Computed values

GGA-PBEsol gives tetragonal AgNi7 (P4/mmm) (keeping the AgCu7 lattice) a magnetic moment of 0.53 Bohr magnetons per atom. HISS predicts that tetragonal AlEuSr2 (P4mm) has a magnetic moment of 1.83 Bohr magnetons per atom. r2SCAN+rVV10 gives tetragonal Cl2MnO2Sr2 (I4/mmm) (+0.8% uniaxial strain parallel to [001]) a magnetic moment of 0.71 Bohr magnetons per atom. LDA gives rhombohedral VS2 (vanadium disulfide) (R3m) (under uniaxial strain of -3.6% in the [1-100] direction, other dimensions fixed) a magnetic moment of 0.00 Bohr magnetons per atom. PBEsol+SOC gives tetragonal AgCuMnSe4Sn (I-4) a magnetic moment of 0.61 Bohr magnetons per atom. TASK gives Sr2Mn2SnGe (Imma) (remark: not the ground state) a magnetic moment of 1.59 Bohr magnetons per atom. HSE predicts that monoclinic AgAlMnTe3 (Cm) (remark: not the ground state) has a magnetic moment of 0.83 Bohr magnetons per atom. rev-vdW-DF2 gives rhombohedral AlMnRu2 (R-3m) a magnetic moment of 0.00 Bohr magnetons per atom. PBEsol+SOC gives monoclinic Br6HOs (C2/m) (at a pressure of 2 GPa) a magnetic moment of 0.00 Bohr magnetons per atom. SCAN+rVV10 gives VSnS3Se (P3m1) (on the lattice of VPtS3Se) a magnetic moment of 0.17 Bohr magnetons per atom. PBEsol+SOC predicts that hexagonal CaGeRu3Sn (P-6m2) has a magnetic moment of 0.14 Bohr magnetons per atom. SOGGA gives tetragonal Au3Rh2 (I4/mmm) a magnetic moment of 0.20 Bohr magnetons per atom.